First-principles data

CH₃O(ads) on O-precovered Ru(0001) with an O areal density of 5.9 × 10^14 cm⁻², surface cell area 1.02 nm²
functional: rev-vdW-DF2
remark: this method missed its lab check on clean surfaces
formation energy E_f with respect to gaseous CH₄, H₂O and H₂: 0.63 eV
ΔE_ads relative to the clean surface (positive = weaker adsorption): 0.29 eV

h-BN in P6₃/mmc, B antisite on the N site complexed with a B antisite on the N site, -2 charge state, lattice parameters fixed at experimental values
functional: r2SCAN
net Bader charge of one boron atom located 1.0 Å from the center of the defect, for the lower-valued of 2 kinds of site there: 0.58 e
B QTAIM charge (single atom, 1.0 Å from the defect centre, higher-valued of 2 site types there): 0.66 e
B Bader charge (one atom, 1.3 Å from the defect center): -0.01 e
mean Bader charge per atom for 2 B atoms lying 2.0 Å from the defect center: 1.04 e
N Bader charge (one atom, 2.4 Å from the defect center): -2.24 e
mean Bader charge per atom for 2 B atoms lying 2.5 Å from the defect center: 1.08 e

a-HfF₄, ligand transfer F* + SiCl3(CH3) → Cl* + SiFCl2(CH3), which hands Cl to a top Hf atom (originally bonded to 6 F), 1.39 nm² surface cell
functional: HSE06-D3(BJ)//r2SCAN+rVV10
remark: r2SCAN+rVV10 missed its lab check on barriers; one site of one small amorphous model
reaction barrier with respect to the adsorbed reactant: 0.61 eV
TS energy relative to separated reactants: -0.02 eV
reverse activation energy from the adsorbed products: 0.85 eV
maximum energy climb along the path through desorption, from any state to a later one: 0.61 eV

single Cl atom inserted into amorphous Ta₅₀Si₂₀N₃₀, average over simulation cells, zero-point energy not included
functional: r2SCAN
remark: not checked against measurements; a site's energy may be too low, if the glass itself settled; a most stable site has a host atom moved to another place, and a lower one may have been missed; a lower path may have been missed; the glass itself settled at a site, which makes this unsure; the chain of hops may not join up in DFT; for H in metallic glasses such barriers are mostly above the measured ones; a learned potential made the glass
activation barrier for diffusion: 4.13 eV

cubic In₂O₃, Ag dopant on an In site, at the In site with 6 O neighbors (average distance 2.19 Å), spin moment 0 μB in the 0 charge state and 1 μB in the -1 charge state
functional: DD-r2SCAN
mass-weighted atomic displacement between the relaxed 0 and -1 charge states: 2.03 amu^½ Å
largest shift in atomic position between the relaxed 0 and -1 charge states: 0.20 Å

reaction of Si(OH)₃-OH with H₃PO₄ in water that breaks the Si-O bond, associative path, 1 extra explicit water, 1 M etchant
functional: LC-ωPBE-D3(BJ)/SMD//B3LYP-D4
remark: this method missed its lab check; the change with temperature is unreliable
log10 of the Eyring rate constant per bond (s⁻¹) at 80 °C and 1 M etchant: 3.3
log10 of the Eyring rate constant per bond (s⁻¹) at 160 °C and 1 M etchant: 3.2

COOH adsorbed on Mo(321) with a precoverage of 2.7 CH₂CHCH₂ nm⁻², surface cell area 1.11 nm²
functional: r2SCAN+rVV10//rev-vdW-DF2
remark: the same calculation in rev-vdW-DF2 missed its lab check on clean surfaces
formation energy E_f with respect to gaseous H₂O, CH₄ and H₂: 0.64 eV
ΔE_ads relative to the clean surface (positive = weaker adsorption): 0.22 eV

the aqueous cleavage of the Si-O bond of Si(GeH3)3-OH (a cluster model of SiGe) by HF with H3O⁺, 3 further explicit waters, etchant at 1 mol/L, its parts already together, associative path
functional: LC-ωPBE-D3(BJ)/SMD//B3LYP-D4
remark: this method missed its lab check
ΔG_RC relative to isolated reactants (T = 25 °C): 17.5 kJ/mol
ΔG‡(TS1) vs. separated reactants (Si–F formation + H transfer, 25 °C): 38.0 kJ/mol
Gibbs free energy of the intermediate (adduct) relative to the separated reactants at 25 °C: 35.0 kJ/mol
free energy of the product complex with respect to the isolated reactants at 25 °C: 7.2 kJ/mol

hydroxylated monoclinic HfO2(001), with 7.6 bridging OH per nm², reaction O-H* + O-Mg(C5H5)* → (O)2Mg* + CpH (later ligand exchange; following O-H* + MgCp2 → O-Mg(C5H5)* + CpH; the grafted Mg is bonded to two O and one OH of the surface), 1.06 nm² cell
functional: r2SCAN+rVV10
ZPE correction to the forward activation energy: -0.11 eV
zero-point energy correction to ΔE, products separated: -0.02 eV

Pt in Fm-3m, P migration by the interstitial mechanism, under 1 bar each of PH3 and H2, as if the solution stayed dilute and no compound formed
functional: r2SCAN + harmonic transition-state theory
remark: not checked against measurements; run without spin, though r2SCAN would give the crystal moments; the small cell strains the saddle, raising its energy
common logarithm of the permeability coefficient in atoms per metre per second at 100 °C: 1.8
common logarithm of the permeability coefficient in atoms per metre per second at 400 °C: 11.3

scission of surface-bound CHNC into surface-bound CH and CN on the Al/Ru termination of RuAl(110)
functional: rev-vdW-DF2
d(N–C) at the transition state for the bond being cleaved: 1.76 Å
TS imaginary mode frequency with a frozen slab (absolute value): 485 cm⁻¹
Bader charge on the adsorbate in the transition state (net): -1.35 e
ZPE(TS) − ZPE(reactant state): -0.06 eV

N at the Σ13 (510)[001] symmetric tilt grain boundary in fcc Cu, 1.02 solute atoms per nm²
functional: r2SCAN
remark: this method missed its lab check
segregation energy at the most stable site, relative to the most stable site in bulk Cu (negative = bound): -1.08 eV

MgSiO₃ (amorphous), reaction Si-O + H2 → Si-H + H-O of one molecule with one Si-O bond, one scissile bond (1.65 Å, chosen for a low TS), attacked Si center bound to 4 O, leaving-group O to 1 Si and 2 Mg at 93° and 113° to the scissile bond
functional: PBE0-D3(BJ) on r2SCAN+rVV10 geometries
remark: not checked against measurements; a learned potential made the glass; the search is unsure in glasses with a metal
energy of the pre-reaction complex relative to the gas-phase molecule and the bare glass: 0.07 eV

In-Zn-O in the amorphous phase (In:Zn at. ratio 5:1), In atom (neighbours O at 2.10, 2.16, 2.17, 2.19 and 2.63 Å; H at 1.77 Å; nearest metal Zn at 3.24 Å; 1.77 Å from the defect) at interstitial H (charge -1; as H on metal; nearest metals In at 1.8 Å, Zn at 1.9 Å, In at 2.8 Å, Zn at 2.9 Å and In at 2.9 Å)
functional: HSE06 on r2SCAN geometries
remark: such values missed their lab check, which had only other elements; a learned potential made the glass; usually not the lowest form at this charge
¹¹⁵In C_Q: -280 MHz
EFG asymmetry parameter η: 0.68

zinc-blende Si₀.₅Ge₀.₅, B dopant on a Ge site complexed with a Sb dopant on a Si site, an ordered alloy, charge 0, atom: Ge with 3 Si at 2.39 to 2.40 Å and 1 Sb at 2.64 Å, 2.6 Å from the defect
functional: HSE06 ΔSCF on r2SCAN geometries
remark: such values missed their lab check; one k-point can split like atoms by about 0.3 eV
Ge 2p core-level shift relative to the perfect crystal: 0.23 eV

3C-SiC in F4̄3m, C antisite on the Si site complexed with interstitial H, 3C polytype, charge 0, spin 1/2, about C3v symmetry, nucleus: H with 1 C at 1.09 Å, part of the defect, 1.65 Å from the atom with the most spin
functional: DD-PBE0 on HSE06 geometries
isotropic hyperfine constant a of the ¹H nucleus: -19.5 MHz
T(¹H) (A∥ = A_iso + 2T): 17.1 MHz
Voronoi spin population of the atom: 0.039 electrons